Computed values

HSE06 run on an O vacancy with added H near the interface of amorphous SiO2 on amorphous InGaZnO4, 0.7 Å into the amorphous InGaZnO4 from interface 2 (remark: one site in one model; one charge is only metastable; the glass itself may hold the carrier; the passivant doesn't stay bonded at the defect; includes a wider rearrangement of the stack; its depth differs with its charge; this method missed its lab check) finished: transition level above valence band of amorphous InGaZnO4 (+3/+1) = 2.88 eV
TASK run on H_i point defect near the interface of a-Al2O3 on a-InGaZnO4, 1.7 Å from interface 1 in a-InGaZnO4, bonded to 1 O for q = +1 and to 1 Ga + 1 In for q = -1 (remark: one site in one model; one charge is only metastable; the glass itself may hold the carrier; its depth differs with its charge; the same calculation in HSE06 missed its lab check) finished: transition level above valence band of amorphous InGaZnO4 (+1/-1) = 2.95 eV
r²SCAN run on oxygen vacancy (V_O) close to the interface between amorphous HfO2 and amorphous InGaZnO4, interface 1, depth 2.4 Å into a-InGaZnO4, CN(Ga) = 1, CN(In) = 2, CN(Zn) = 1 (remark: one site in one model; one charge is only metastable; the glass itself may hold the carrier; includes a wider rearrangement of the stack; not converged with the cell's size; a lower structure may be missing; the same calculation in HSE06 missed its lab check) finished: transition level above valence band of amorphous InGaZnO4 (+2/0) = 2.04 eV